First-principles data

Q: What does HSE06 (partly with r²SCAN force constants) + T-matrix and Boltzmann transport give for P on O's site in rutile SnO2 in P42/mnm (charge +3, P relaxed off the site, like an interstitial beside a vacancy, no free-carrier scattering, averaged over directions) (remark: the same calculation in r2SCAN missed its lab check on dopants that give free carriers; the defect's scattering is probably a little low)?
A: The lattice thermal conductivity at 300 K (1e17 defects/cm³) is 47.6 W/(m K), the lattice thermal conductivity at 300 K (1e18 defects/cm³) is 46.7 W/(m K), the lattice thermal conductivity at 300 K (1e19 defects/cm³) is 39.8 W/(m K), the lattice thermal conductivity at 300 K (1e20 defects/cm³) is 21.0 W/(m K) and the lattice thermal conductivity at 300 K (1e21 defects/cm³) is 7.24 W/(m K).

Task: estimate the PBEsol (partly with r²SCAN force constants) + T-matrix and Boltzmann transport result for a bromine dopant on an oxygen site ($\mathrm{Br_{O}}$) in ZnInGaO$_{4}$ in R3m (direction-averaged, ordered crystal model, O site in a 1 Ga/3 Zn coordination shell, defect charge q = +1, N$_{def}$ = 1×10^20 cm^-3, phonon-electron scattering omitted) (remark: the same calculation in r2SCAN missed its lab check on dopants that give free carriers; the defect's scattering is probably a little low; the real, disordered material conducts heat much less well).
Answer: lattice thermal conductivity at 300 K (free paths limited by boundaries to 20 nm) 4.62 W/(m K), lattice thermal conductivity at 300 K (free paths limited by boundaries to 100 nm) 7.42 W/(m K) and lattice thermal conductivity at 300 K (free paths limited by boundaries to 1000 nm) 12.0 W/(m K)

Q: What does r²SCAN + T-matrix and Boltzmann transport give for V on In's site in wurtzite InN in P63mc (charge +2, no free-carrier scattering, 1e20 defects/cm³, averaged over directions) (remark: this method missed its lab check on dopants that give free carriers; the change in the bonds probably reaches beyond the atoms calculated)?
A: The lattice thermal conductivity at 300 K (with only the defect's mass change) is 78.6 W/(m K).

Q: What does r²SCAN + T-matrix and Boltzmann transport give for a rhodium dopant on a gallium site ($\mathrm{Rh_{Ga}}$) in β-Ga$_{2}$O$_{3}$ (octahedral Ga site, neutral charge state, defect concentration 1 × 10²⁰ cm⁻³, lattice parameters b < c < a) (remark: this method missed its lab check)?
A: The lattice thermal conductivity at 300 K (along a) is 13.9 W/(m K), the lattice thermal conductivity at 300 K (along b) is 22.4 W/(m K) and the lattice thermal conductivity at 300 K (perpendicular to a and b) is 17.9 W/(m K).

Task: estimate the r²SCAN + T-matrix and Boltzmann transport result for Cu on Zn's site in wurtzite ZnO in P63mc (charge +1, 2 unpaired electrons, no free-carrier scattering, 1e20 defects/cm³, averaged over directions) (remark: this method missed its lab check on dopants that give free carriers; the defect's scattering is probably a little low; leaves out scattering by the defect's spin or reorientation; the change in the bonds probably reaches beyond the atoms calculated; sensitive to a small gap between the defect's levels).
Answer: lattice thermal conductivity at 300 K (with only the defect's force-constant change) 39.3 W/(m K)

Q: What does HSE06 (partly with r²SCAN force constants) + T-matrix and Boltzmann transport give for a copper dopant on a carbon site ($\mathrm{Cu_{C}}$) in 3C-SiC in F$\bar{4}$3m (1×10^20 uncharged defects per cm³, each with 3 unpaired electrons) (remark: the same calculation in r2SCAN missed its lab check; leaves out scattering by the defect's spin or reorientation; may not be converged in the phonon mesh; from a small supercell, whose images affect the defect strongly)?
A: The lattice thermal conductivity at 300 K (with only the defect's mass change) is 264 W/(m K) and the lattice thermal conductivity at 300 K (with only the defect's force-constant change) is 262 W/(m K).

Q: What does PBEsol (partly with r²SCAN force constants) + T-matrix and Boltzmann transport give for titanium at an interstitial site ($\mathrm{Ti_{i}}$) in wurtzite AlN (charge state +2, 2 unpaired electrons, free-carrier scattering neglected, defect concentration 1 × 10²⁰ cm⁻³, directionally averaged) (remark: the same calculation in r2SCAN missed its lab check on dopants that give free carriers; the defect's scattering is probably a little low; leaves out scattering by the defect's spin or reorientation)?
A: The lattice thermal conductivity at 300 K (free paths limited by boundaries to 20 nm) is 24.2 W/(m K), the lattice thermal conductivity at 300 K (free paths limited by boundaries to 100 nm) is 47.1 W/(m K) and the lattice thermal conductivity at 300 K (free paths limited by boundaries to 1000 nm) is 80.8 W/(m K).

Q: What does PBEsol (partly with r²SCAN force constants) + T-matrix and Boltzmann transport give for interstitial Ti in cubic BAs in F-43m (charge +1, 3 unpaired electrons, no free-carrier scattering, 1e20 defects/cm³) (remark: the same calculation in r2SCAN missed its lab check on dopants that give free carriers; leaves out scattering by the defect's spin or reorientation)?
A: The lattice thermal conductivity at 300 K (with only the defect's force-constant change, as if it had no mass) is 139 W/(m K).

Task: estimate the PBEsol (partly with r²SCAN force constants) + T-matrix and Boltzmann transport result for a tin dopant on an arsenic site ($\mathrm{Sn_{As}}$) in zinc-blende InAs (charge state +1, 2 unpaired electrons, free-carrier scattering neglected, defect concentration 1 × 10²⁰ cm⁻³) (remark: the same calculation in r2SCAN missed its lab check on dopants that give free carriers; the defect's scattering is probably a little low; leaves out scattering by the defect's spin or reorientation; rough, as its electronic state depends on the k-points; the host's gap nearly or wholly closes in this functional).
Answer: lattice thermal conductivity at 300 K (with only the defect's force-constant change) 11.8 W/(m K)

Q: What does PBEsol (partly with r²SCAN force constants) + T-matrix and Boltzmann transport give for a vacancy on Zn's site in cubic ZnTe (defect charge -2, carrier-phonon scattering not included) (remark: the same calculation in r2SCAN missed its lab check on dopants that give free carriers; the defect's scattering is probably a little low; a lower structure may have been missed; this charge state may not be the stable one)?
A: The lattice thermal conductivity at 300 K (1e17 defects/cm³) is 21.6 W/(m K), the lattice thermal conductivity at 300 K (1e18 defects/cm³) is 21.2 W/(m K), the lattice thermal conductivity at 300 K (1e19 defects/cm³) is 18.6 W/(m K), the lattice thermal conductivity at 300 K (1e20 defects/cm³) is 10.1 W/(m K) and the lattice thermal conductivity at 300 K (1e21 defects/cm³) is 3.35 W/(m K).

Q: What does HSE06 (partly with r²SCAN force constants) + T-matrix and Boltzmann transport give for Rh on Si's site in diamond cubic Si in Fd-3m (neutral, 1 unpaired electron, 1e20 defects/cm³) (remark: the same calculation in r2SCAN missed its lab check; leaves out scattering by the defect's spin or reorientation; rough, as its electronic state depends on the k-points)?
A: The lattice thermal conductivity at 300 K (with only the defect's mass change) is 87.6 W/(m K) and the lattice thermal conductivity at 300 K (with only the defect's force-constant change) is 54.3 W/(m K).

Task: estimate the r²SCAN + T-matrix and Boltzmann transport result for aluminum at an interstitial site ($\mathrm{Al_{i}}$) in argutite (GeO$_{2}$) (q = +3, n$_{def}$ = 1 × 10²⁰ cm⁻³, no scattering by free carriers) (remark: this method missed its lab check on dopants that give free carriers; the defect's scattering is probably a little low).
Answer: lattice thermal conductivity at 300 K (perpendicular to c) 24.3 W/(m K) and lattice thermal conductivity at 300 K (along c) 45.1 W/(m K)

Task: estimate the r²SCAN + T-matrix and Boltzmann transport result for Se on O's site in α-Al2O3 in R-3c (charge +4, Se relaxed off the site, like an interstitial beside a vacancy, no free-carrier scattering, 1e20 defects/cm³, averaged over directions) (remark: this method missed its lab check on dopants that give free carriers; the defect's scattering is probably a little low).
Answer: lattice thermal conductivity at 300 K (with only the defect's force-constant change) 25.5 W/(m K)

Q: What does HSE06 (partly with r²SCAN force constants) + T-matrix and Boltzmann transport give for a sulfur dopant on a germanium site ($\mathrm{S_{Ge}}$) in zinc-blende Ge$_{0.5}$Si$_{0.5}$ in F$\bar{4}$3m (ordered approximant, zero net defect charge) (remark: the same calculation in r2SCAN missed its lab check; rough, as it's largely extrapolated to long waves; rough, as its electronic state depends on the k-points; the real, disordered material conducts heat much less well; rough, as a distortion around the defect is nearly unstable; the force constants are rough)?
A: The lattice thermal conductivity at 300 K (1e21 defects/cm³) is 6.30 W/(m K).

Q: What does PBEsol (partly with r²SCAN force constants) + T-matrix and Boltzmann transport give for a silicon dopant on a nitrogen site ($\mathrm{Si_{N}}$) in wurtzite GaN (uncharged, 1 unpaired spin per defect, 1×10^20 defects per cm³, mean over directions) (remark: the same calculation in r2SCAN missed its lab check; leaves out scattering by the defect's spin or reorientation; the change in the bonds probably reaches beyond the atoms calculated; from a small supercell, whose images affect the defect strongly)?
A: The lattice thermal conductivity at 300 K (free paths limited by boundaries to 20 nm) is 14.2 W/(m K), the lattice thermal conductivity at 300 K (free paths limited by boundaries to 100 nm) is 28.0 W/(m K) and the lattice thermal conductivity at 300 K (free paths limited by boundaries to 1000 nm) is 46.3 W/(m K).

Q: What does PBEsol (partly with r²SCAN force constants) + T-matrix and Boltzmann transport give for interstitial C in zinc-blende GaAs in F-43m (neutral, 2 unpaired electrons, 1e20 defects/cm³) (remark: the same calculation in r2SCAN missed its lab check; leaves out scattering by the defect's spin or reorientation; from a small supercell, whose images affect the defect strongly)?
A: The lattice thermal conductivity at 300 K (with only the defect's force-constant change, as if it had no mass) is 21.0 W/(m K).